Simulation summary

- a free-standing (010) film of 2 cation layers cut from polar orthorhombic (Pca21) ZrO2, polar axis c, with 2 H2O taken up on each face per 27 Å² cell: r2SCAN+rVV10 (remark: not checked against measurements; the bare film is only metastable; sensitive to the arrangement of H) shift in bulk-based ionization potential from the bare-slab value (averaged over both surfaces) -0.18 eV
- free-standing (-101) slab of monoclinic (P21/c) Hf0.5Zr0.5O2 with 8 cation layers, alternating Hf and Zr planes, 1 NH3 adsorbed per 35 Å² cell on each surface: r2SCAN+rVV10 (remark: not checked against measurements; sensitive to the arrangement of H) shift in bulk-based ionization potential from the bare-slab value (averaged over both surfaces) -1.08 eV